Calculated properties

| Crystal | Space group | Case | Theory | Remark | Result |
|---|---|---|---|---|---|
| tetragonal WMo5Al2 | P-4m2 | - | HSE | - | density of states within about 0.4 eV of the Fermi level 0.358 states/eV per atom |
| monoclinic Hf2Ti3Ge4 | P21/c | (010) surface plane, 10.3 Å film | optB88-vdW | - | work function 3.66 eV |
| monoclinic Ga7P4As3 | Cm | neutral As antisite on the Ga site (As_Ga) (site 7 of 7), 42-atom cell, from the pure elements | r2SCAN+D3(BJ) | doubtful: it includes the strain energy of another functional's geometry | defect formation energy 2.68 eV |
| MgMnSi | P4/nmm | neutral Si vacancy, 24-atom cell | GGA-PBEsol | - | mean outward shift of the defect site's first shell of neighbours -0.034 Å; largest shift of a host atom 0.043 Å |
| tetragonal HfTa4Ir5 | P4/mmm | - | GGA-PBEsol | - | lowest optical phonon at the zone centre (negative if imaginary) 40.74 cm⁻¹ |
| cubic HfPdCuIn | F-43m | - | GGA-PBEsol | - | volume 16.5 Å³ per atom |
| monoclinic Ge9Si7 | Cm | As atom occupying a Ge lattice site (As_Ge) (site 8 of 9), 1 in 18 | HSE | doubtful: it includes the strain energy of another functional's geometry | substitution energy 0.70 eV |
| trigonal Mg2HfPt3 | P-3m1 | (10-10) surface plane, 7.9 Å film | HSE | - | work function 3.81 eV |
| K2H6CoP2O8 | C2/m | N substituting for O (2-fold site), 1 in 16 | GGA-PBEsol | - | substitution energy 2.86 eV |
| tetragonal MgFe2Pd9 | P4/mmm | - | r²SCAN | - | density of states within about 0.4 eV of the Fermi level 0.693 states/eV per atom; spin polarisation near the Fermi level -27.95 %; largest spin moment on one atom 3.542 μB |
| orthorhombic La2GaSi3 | Fmmm | K atom occupying a La lattice site (K_La) (next to 4 Ga and 8 Si), 25% K | SG4 | - | density of states within about 0.4 eV of the Fermi level 0.483 states/eV per atom |
| IrCu3 | P63/mmc | (10-10) surface, 4.5 Å film | optB88-vdW | - | work function 5.19 eV |
| trigonal TiTa6Nb2 | P-3m1 | (10-10) surface plane, 8.0 Å film | r2SCAN+SOC | doubtful: it includes the strain energy of another functional's geometry | surface energy 2.76 J/m² |
| hexagonal FeB2 (iron diboride) | P63/mmc | - | GGA-PBEsol | - | lattice constant a 2.787 Å; lattice constant c 6.703 Å; density 5.704 g/cm³; mean distance to the nearest neighbour 1.877 Å; shortest distance between two atoms 1.784 Å |
| rhombohedral NiAuSn6 | R-3 | (11-20) surface plane, 12.7 Å film | HSE | doubtful: it includes the strain energy of another functional's geometry | surface energy 0.51 J/m² |
| trigonal Zn3S2Se | P31m | - | HSE | - | theoretical widest gap near the Fermi level 2.966 eV; theoretical gap between filled and empty levels 2.966 eV |
| triclinic Ti13Ni2 | P-1 | (110) surface plane, 8.3 Å film | HISS | - | density of states within about 0.2 eV of the Fermi level 0.579 states/eV per atom |
| MgSc2Au4In | - | (11-20)-oriented slab, about 12 Å thick ({110} on the underlying cubic axes) | HSEsol | - | theoretical band gap 0.00 eV |
| inverse Heusler Fe2CoGe | - | (110) surface plane, 4.0 Å film | r²SCAN | - | work function 4.63 eV |
| hexagonal AgAl | P63/m | - | r²SCAN | - | lattice constant a 7.249 Å; lattice constant c 4.717 Å; density 6.258 g/cm³ |
| cubic GdNi7O12 | Im-3 | - | GGA-PBEsol | - | lattice constant a 7.105 Å |
| tetragonal Mg2NbRh4In | P4/mmm | neutral Nb vacancy (V_Nb), 32-atom cell | HSEsol | - | density of states within about 0.4 eV of the Fermi level 0.252 states/eV per atom |
| CdAlInO4 | Imma | - | HSE | - | energy of formation -1.98 eV per atom |
| hexagonal Mn3Cu4Ge2 | P-62m | (10-10) surface plane, 17.9 Å film | HISS | doubtful: it includes the strain energy of another functional's geometry | surface energy 0.95 J/m² |